First-principles data

1. Nb2MnIr5 (Amm2, No. 38): DFT-r2SCAN states at the Fermi level 0.37 per eV per atom
2. LiAgTiF6 (P-31c, No. 163): DFT-r2SCAN nearest neighbours (Ti–F) 1.88 Å, nearest neighbours (Li–F) 2.01 Å, nearest neighbours (Ag–F) 2.45 Å
3. MgZn13 (Fm-3c, No. 226): DFT-r2SCAN absorption of a small sphere in water (400 to 700 nm) 5.9 μm²/μm³, absorption of a small sphere in water (700 to 1350 nm) 1.7 μm²/μm³
4. ordered Ba2.5Sr0.5Pd2 (C2/m, No. 12): DFT-r2SCAN plasma frequency 2.00 eV, rms Fermi velocity 3.62 ×10⁵ m/s, resistivity times mean free path 47.8 ×10⁻¹⁶ Ω m², lowest plasma frequency 1.96 eV, highest plasma frequency 2.04 eV, resistivity times mean free path along best axis 46.7 ×10⁻¹⁶ Ω m²
5. K2BaSnSb2 (Pmc21, No. 26): r²SCAN+rVV10 volume 37.5 Å³ per atom
6. TaNi15Sb4 (P4/mmm): DFT-r2SCAN mean Bader charge (Ta) 1.36 e, mean Bader charge (Ni) -0.16 e, mean Bader charge (Sb) 0.27 e
7. CsInAl2Br8 (R-3, No. 148): r²SCAN+rVV10 nearest neighbours (Al–Br) 2.30 Å, nearest neighbours (In–Br) 3.30 Å, nearest neighbours (Cs–Br) 3.74 Å
8. Ca5Cu2In (I4/mcm): DFT-r2SCAN absorption of a small sphere in water (400 to 700 nm) 43 μm²/μm³, absorption of a small sphere in water (700 to 1350 nm) 5.6 μm²/μm³